DFT results

Formula; Space group; Theory; mh* (harmonic average over directions) [m_0]
scandium indium aluminum nitride (Sc2InAlN4); P3m1; WC; 0.598